First-principles data

| compound | symmetry | case | method | wire-grid extinction ratio at 193 nm [dB] | wire-grid transmittance at 193 nm [%] |
|---|---|---|---|---|---|
| Sb4O5F2 | P21/c | gap: HSE06, wavelength: 193, period: 100, width: 30, height: 150 | Meep, on r2SCAN+D4 with the gap of HSE06 | 32.4 | 30 |
| LiNaTe | Pnma, no. 62 | - | Meep, on r2SCAN+rVV10 with the gap of HSE06 | 23.3 | 31 |
| GaIn4N5 | Pna2_1, no. 33 | - | Meep, on r2SCAN with the gap of HSE06 | 46.0 | 27 |
| AlGaK2Se4 | C2/c, no. 15 | - | Meep, on r2SCAN with the gap of HSE06 | 36.1 | 23 |